revPBE predicts that In2TaVO8 (Amm2) has a mean atomic volume of 15.1 A^3/atom. PBE+D3(BJ) gives a sheet of Ga4TeSe3 (P2/m) (2 layers) an E_vac − E_CBM of 4.18 eV. When VO2 (P21/c) is measured, the work function is 4.81 eV. r²SCAN gives the (100) surface plane of rutile VO2 (No. 136) (4.5 Å film) a WF of 5.75 eV. GGA-PBEsol gives Ge replacing Ni (Ge_Ni) in PtNiCuAl3 (No. 160) (1 in 4) an energy of substitution of -0.85 eV. r²SCAN predicts that a neutral Mn vacancy in Li2MnN2 (P-3m1) (45-atom cell) has a M_tot per cell of 20 μ_B and a largest local spin magnetic moment μ_spin of 2.657 μ_B. optB88-vdW predicts that a neutral missing Hf atom (v_Hf) in HfZrSe2Te2 (No. 10) (24-atom cell) has an electronic DOS in a window of about ±0.4 eV centered on the Fermi energy of 0.319 states/eV per atom. GGA-PBEsol gives Ti3VO8 (No. 21) a mean atomic volume of 11.2 A^3/atom. GGA-PBEsol gives the (110) surface plane of rock-salt TiN (No. 225) (6.0 Å film) (remark: doubtful: the k-mesh, or the interpolation on it, may be too coarse) an electronic DOS in a window of about ±0.2 eV centered on the Fermi energy of 0.543 states/eV per atom. PET-OMat-S+D3(BJ) (machine-learned potential) gives a sheet of WSSe (P-3m1) (2 layers) a cleaving energy of 0.59 J/m2. MACE-MPA-0 (machine-learned potential) predicts that Ba2SrSn3O9 (P-3m1) has an isotropic shear modulus μ (Hill approximation) of 83.12 GPa, an aggregate Young's modulus Y (VRH) of 206.8 GPa, a largest normal-mode wavenumber at the simulation cell's Brillouin-zone center of 710.3 1/cm, an enthalpy of mixing ΔH_mix from the Pm-3m end members BaSnO3 and SrSnO3 of 1.737 meV atom⁻¹, a VRH Poisson's ratio of 0.244 and a polycrystalline longitudinal sound velocity of 6.083 km s⁻¹. LDA predicts that a neutral Ge interstitial in β-Ge3N4 (P63/m) (28-atom cell, Ge-rich) (remark: doubtful) has a defect formation enthalpy ΔHf of 4.92 eV. rev-vdW-DF2 gives HfTaSi (No. 46) (remark: doubtful: it includes the strain energy of another functional's geometry) a formation energy from the elements of -0.63 eV per atom.